First-principles data

crystal & symmetry & method & remark & result \\
\hline
BaBiAsO6 & P312 & r²SCAN & doubtful & m_h* (harmonic average over directions) 5.720 m₀ \\
K2NaAuO & P4/mmm & r²SCAN & doubtful & m_h* (harmonic average over directions) 1.702 m₀ \\
Li2TlGaTe4 & I-4 & r²SCAN & - & m_h* (harmonic average over directions) 0.409 m₀ \\
ordered ZnS₀.₈Se₀.₂ & Imm2 & N12 & - & m_h* (harmonic average over directions) 0.436 m₀ \\
CaSnTe₂ & P4/mmm & LDA & doubtful: the gap is so narrow that the bands may be inverted & m_h* (harmonic average over directions) 0.034 m₀ \\
K4H2SeSI2 & Pm & TM & - & m_h* (harmonic average over directions) 1.510 m₀; mixing enthalpy with respect to P21/m K₂HSI and P21/m K₂HSeI 1.402 meV atom⁻¹ \\
ZnInGaS₃Te & P1 & r²SCAN & - & m_h* (harmonic average over directions) 0.468 m₀; highest Gamma-point phonon wavenumber of the calculated cell 338.0 1/cm \\
Au2SiSe3 & Cmc21 & rVV10 & doubtful: it relaxed to a cell whose proportions differ from the given one's by over 8% & m_h* (harmonic average over directions) 0.671 m₀; VRH shear modulus G 10.11 GPa; aggregate Young's modulus Y (VRH) 26.61 GPa; ν (Hill average) 0.316 \\
ScGaAl2N4 & P2/m & r²SCAN & - & m_h* (harmonic average over directions) 0.543 m₀ \\
CdSc₂S₄ & P-42m & N12 & - & m_h* (harmonic average over directions) 1.603 m₀; VRH shear modulus G 11.70 GPa; aggregate Young's modulus Y (VRH) 30.94 GPa; elastic stiffness coefficient c11 40.10 GPa; elastic stiffness coefficient c12 27.66 GPa \\
InAlO3 & R32 & vdW-DF & doubtful & m_h* (harmonic average over directions) 1.883 m₀ \\
KBrF₂ & R-3m & r²SCAN & - & m_h* (harmonic average over directions) 2.244 m₀ \\
ordered YAl₀.₅In₀.₅Br₄ & P-1 & LDA & - & m_h* (harmonic average over directions) 0.467 m₀; VRH shear modulus G 8.73 GPa; aggregate Young's modulus Y (VRH) 22.42 GPa; ν (Hill average) 0.284 \\
AgMn₂GaSe₄ & I-42m & HSE06 & not the ground state & m_h* (harmonic average over directions) 0.318 m₀; largest single-site spin moment (m_max) 4.578 μB \\
CaAg2SeTe & P3m1 & PBEsol & - & m_h* (harmonic average over directions) 0.169 m₀; VRH shear modulus G 19.97 GPa; aggregate Young's modulus Y (VRH) 53.44 GPa; elastic stiffness coefficient c11 84.96 GPa; elastic stiffness coefficient c12 43.91 GPa \\
ScVO4 & Cmcm & PBEsol & doubtful & m_h* (harmonic average over directions) 1.965 m₀ \\
CdSnCl₆ & R-3 & PBEsol & doubtful & m_h* (harmonic average over directions) 2.021 m₀ \\
Cu₂GeS₃ & Cmc2₁ & PBEsol & doubtful & m_h* (harmonic average over directions) 0.464 m₀ \\
Rb₂SeBr₄ & I4/mmm & SG4 & - & m_h* (harmonic average over directions) 5.440 m₀; VRH shear modulus G 5.03 GPa; aggregate Young's modulus Y (VRH) 12.51 GPa; elastic stiffness coefficient c11 15.84 GPa; elastic stiffness coefficient c12 3.97 GPa \\
K2ThSnSe4 & P2/m & r²SCAN & - & m_h* (harmonic average over directions) 0.578 m₀ \\
ordered PbS₀.₂₅Se₀.₅Te₀.₂₅ & R3m & r²SCAN & doubtful & m_h* (harmonic average over directions) 0.143 m₀ \\
K₂ZnSiTe₄ & I-42m & LDA & - & m_h* (harmonic average over directions) 0.548 m₀; VRH shear modulus G 15.16 GPa; aggregate Young's modulus Y (VRH) 37.96 GPa; elastic stiffness coefficient c11 40.97 GPa; elastic stiffness coefficient c12 17.92 GPa; elastic stiffness coefficient c13 12.02 GPa \\
BaMgTe₂ & R-3m & rMS-RPBEl & - & m_h* (harmonic average over directions) 0.342 m₀ \\
BaNiZnBr6 & P312 & HSE06 & doubtful & m_h* (harmonic average over directions) 1.633 m₀ \\